We ran DFT-r2SCAN on rock-salt SrSe (Fm-3m) and found that its melting temperature is 2462 K. Measurements on it find a melting point of 1873 K (phase diagram).

We ran GFN1-xTB (tight binding) on trigonal Ga₄Al₂PAs₅ (P3m1, no. 156) (remark: without LO-TO splitting) and found that its highest optical phonon frequency at Γ is 348 cm^-1.

We ran DFT-PBEsol on HfSiC2 (R3m) (-2% biaxial strain in the (0001) plane) and found that its energy relative to the unstrained structure is 11.69 meV per atom and its avg. in-plane stress (+ = tension) is -7.426 GPa.

We ran PET-MAD-S 1.6 (machine-learned potential) on NbP (I41md) (-1.5% uniaxial strain along [001]) and found that its volume per atom is 16 Å³/atom.